DFT results

Within HSE06, the neutral V_Zn defect (next to 4 Se) in Hg2Zn3Se4Te (R3m) (40-atom cell, μ_i = μ_i(pure element)) (remark: doubtful: it includes the strain energy of another functional's geometry) is found to have a formation enthalpy of 3.9 eV.
A neutral Al vacancy (8-fold site) in Rh4CuAl3 (R-3m) (32-atom cell, from the pure elements) was studied in PBEsol (remark: doubtful: two programs disagree under PBEsol), where its formation enthalpy equals 4.0 eV.
Within r2SCAN, the neutral Zn_Ga defect in RhZn2Ga (P63/mmc) (32-atom cell, μ_i = μ_i(pure element)) is found to have a formation enthalpy of 0.4 eV.
Within HSE06, the neutral V_Se defect (site 4 of 5) in ordered Cd0.4Zn0.6Se (R3m) (40-atom cell, μ_i = μ_i(pure element)) is found to have a formation enthalpy of 2.8 eV.
The neutral V_Ta defect in SrTaNO2 (P4mm) (30-atom cell, μ_i = μ_i(pure element)) was studied in r2SCAN (remark: doubtful: it includes the strain energy of another functional's geometry), where its formation enthalpy equals 13.5 eV.
The neutral V_Ni defect in RhNi (I41/amd) (supercell of 36 atoms, under rhodium-rich conditions) was studied in BEEF-vdW (remark: doubtful: it includes the strain energy of another functional's geometry), where its formation enthalpy equals 1.2 eV.
Within HSE06, the neutral V_Al defect (site 4 of 5) in InAl5As5Sb (Cm) (36-atom cell, μ_i = μ_i(pure element)) (remark: doubtful: it includes the strain energy of another functional's geometry) is found to have a formation enthalpy of 4.1 eV.
The neutral H_i defect in CsRbAuP (P21/m) (32-atom cell, μ_i = μ_i(pure element)) was studied in HSE06 (remark: doubtful: it includes the strain energy of another functional's geometry), where its formation enthalpy equals 0.9 eV.
The neutral Au_i defect in Au4In7Bi (P-43m) (24-atom cell, μ_i = μ_i(pure element)) was studied in PBEsol, where its formation enthalpy equals 0.8 eV.
Within r2SCAN+rVV10, a neutral O vacancy (site 3 of 3) in Sc6O5 (C2/m) (33-atom cell, O-rich) is found to have a formation enthalpy of 6.4 eV.
A neutral Se vacancy (next to 1 Pt and 2 Sn) in a sheet of SnPtS2Se2 (36-atom cell, from the pure elements) was studied in r2SCAN+D3(BJ)-ATM (remark: doubtful: it includes the strain energy of another functional's geometry), where its formation enthalpy equals 1.4 eV.
The neutral V_S defect (site 1 of 2) in Zn3SSe2 (P3m1) (36-atom cell, μ_i = μ_i(pure element)) was studied in BLYP (remark: doubtful: it includes the strain energy of another functional's geometry), where its formation enthalpy equals 3.6 eV.
The neutral V_Ir defect in Ir2HgO6 (P-31m) (27-atom cell, μ_i = μ_i(pure element)) was studied in MACE-MPA-0 (machine-learned potential), where its formation enthalpy equals 3.6 eV.
Within PBEsol, the neutral V_Se defect in CdHg3SeTe3 (Amm2) (32-atom cell, μ_i = μ_i(pure element)) is found to have a formation enthalpy of 2.1 eV.
The neutral V_Ni defect (site 2 of 4) in Ir3Ni7 (C2/m) (supercell of 30 atoms, under iridium-rich conditions) was studied in r2SCAN+SOC (remark: doubtful: it includes the strain energy of another functional's geometry), where its formation enthalpy equals 1.7 eV.
A neutral Rh vacancy in HfRh3B (Pm-3m) (35-atom cell, from the pure elements) was studied in MACE-MPA-0 (machine-learned potential), where its formation enthalpy equals 0.7 eV.
The neutral V_Sn defect (site 1 of 3) in In2Sn3S7 (P21/m) (48-atom cell, μ_i = μ_i(pure element)) was studied in optPBE-vdW (remark: doubtful: it includes the strain energy of another functional's geometry), where its formation enthalpy equals 1.8 eV.
Within HSE06, the neutral Sb_Al defect (next to 4 As) in Al6As5Sb (C222) (24-atom cell, μ_i = μ_i(pure element)) (remark: doubtful: it includes the strain energy of another functional's geometry) is found to have a formation enthalpy of 3.0 eV.
Within r2SCAN+SOC, a neutral Nb-on-Rh antisite in Nb2RhAl3 (P63/mmc) (36-atom cell, from the pure elements) is found to have a formation enthalpy of 2.9 eV.
The neutral V_Fe defect in UFeSi (Pnma) (24-atom cell, μ_i = μ_i(pure element)) was studied in PBEsol, where its formation enthalpy equals 1.4 eV.
The neutral V_As defect in K3Au3As2 (R-3m) (32-atom cell, μ_i = μ_i(pure element)) was studied in SevenNet-l3i5 (machine-learned potential), where its formation enthalpy equals 1.5 eV.
Within r2SCAN, the neutral V_S defect (site 5 of 9) in Ta2W3S9Se (R3m) (45-atom cell, μ_i = μ_i(pure element)) (remark: doubtful: it includes the strain energy of another functional's geometry) is found to have a formation enthalpy of 2.8 eV.
The neutral V_Ni defect in Ba4Ni (Fdd2) (supercell of 30 atoms, under nickel-rich conditions) was studied in HSE06 (remark: doubtful: it includes the strain energy of another functional's geometry), where its formation enthalpy equals 0.0 eV.
The neutral V_Sn defect in CsKZnSn (Ama2) (32-atom cell, μ_i = μ_i(pure element)) was studied in r2SCAN+rVV10, where its formation enthalpy equals 2.2 eV.